compound & space group & system & functional & work function [eV] \\
\hline
NiRh$_2$Zn$_3$(10-10) & P-3m1 & film 3.6 angstroms in thickness & HSE06 & 4.6 \\
CHf$_4$N(110) & I4$_1$md & film 5.3 angstroms in thickness & vdW-DF2 & 3.9 \\
Ag3Cu7 & P4/mmm & (101) surface, 8.4 Å film & vdW-DF2 & 4.7 \\
Sc2Te & - & (100) film, about 8 Å thick, with In for the outermost Sc & HSE06 & 4.0 \\
Ni$_2$RhTe$_6$(11-20) & P-31m & film 13.4 angstroms in thickness & PBEsol & 4.8 \\
NiPdTaTe$_3$ & - & neutral tantalum monovacancy (V$_{Ta}$) in a sheet, supercell of 36 atoms & AM05 & 4.4 \\
MoSiV & - & (10-10) film, around 12 Å in thickness, indices relative to the ordered structure's axes, outermost V exchanged for Hf & PBEsol & 4.6 \\
FeTi$_4$(110) & I4/m & film 15.0 angstroms in thickness & LDA & 3.7 \\
SeV$_2$ & P4/nmm & sheet, 2 layers thick & r²SCAN+D3(BJ) & 4.1 \\
SSb$_2$Y$_3$(11-20) & P-3m1 & film 12.5 angstroms in thickness & HSE12s & 3.5 \\
Cu$_3$Ni(001) & Pmmn & film 17.2 angstroms in thickness & LDA & 5.1 \\
Ga$_2$Mg$_3$Zn$_3$(010) & Cmcm & film 10.2 angstroms in thickness & WC & 3.3 \\